{"formula": "Sr2ZrHfO6", "sg": "P4/mmm", "xc": "r²SCAN", "remark": "doubtful", "hole eff. mass (directional harmonic avg.) [m0]": 1.261}
{"formula": "WMoO6", "sg": "Pmc21", "case": "+1.5% biaxial strain in the (001) plane", "xc": "vdW-DF-C09", "calculated direct band gap [eV]": 2.438}
{"formula": "MgSnSeTe", "sg": "P-6m2", "xc": "r2SCAN+rVV10", "ΔE_f [eV per atom]": -0.5}
{"formula": "LuIn3", "sg": "Pm-3m", "xc": "PBE+D3", "remark": "doubtful", "Fermi velocity averaged over the Fermi surface [10⁵ m/s]": 7.537}